Simulation summary

Q³ α-cristobalite SiO2(101) surface (4.9 SiOH nm⁻²), band of the O-H stretch of weakly hydrogen-bonded OH bonded to Si (the lower in wavenumber of 2 such; 2 modes per cell) at the reacting site before the step O-H* + Mo(NMe2)4 → O-Mo(NMe2)3* + HNMe2, 1.6 nm² surface cell / GGA-PBEsol (remark: not checked against measurements) / per-cell infrared absorption intensity for light polarized normal to the surface: 29 km/mol